TaSiC2 (P6_3mc, hexagonal) by MACE-MPA-0 (machine-learned potential) → elastic tensor component C44 38.23 GPa
Ag2TaSbO6 (R-3, rhombohedral) by SevenNet-0 (machine-learned potential) → cell volume per atom 12 Å³ per atom